Computed values

When a substitutional Rh impurity at the Cu site (RhCu) in Cu3Au-type PtCu₃ (1 in every 24 substituted) is calculated with PBE, the DOS near EF (about ±0.4 eV) is 0.504 states/eV per atom. When SnTl₂Hf₄ (Cmmm) is calculated with PBEsol, the DOS near EF (about ±0.4 eV) is 0.441 states/eV per atom and the formation energy referenced to the P6/mmm phases of Hf₄Tl₃ and Hf₄Sn₃ is -14.50 meV/atom. When Pt2SSe3 (P2/m) is calculated with rev-vdW-DF2, the DOS near EF (about ±0.4 eV) is 0.272 states/eV per atom. When Hf substituting for Zr in ZrCuSiAs (P4/nmm) (25% Hf) is calculated with WC, the DOS near EF (about ±0.4 eV) is 0.211 states/eV per atom. We ran r2SCAN on WNbS₃Se (P3m1) (remark: doubtful) and found that its DOS near EF (about ±0.4 eV) is 0.378 states/eV per atom. We ran PBE on Hf₂GeSiTe₂ (P4̄m2) and found that its DOS near EF (about ±0.4 eV) is 0.172 states/eV per atom. When Sn₂S₂SeTe (P3m1) is calculated with PBE+D3(BJ), the DOS near EF (about ±0.4 eV) is 0.256 states/eV per atom. When Hf substituting for W (3-fold site) in Ti3W3Al2C4 (P-3m1) (16.7% Hf) is calculated with r2SCAN, the DOS near EF (about ±0.4 eV) is 0.365 states/eV per atom.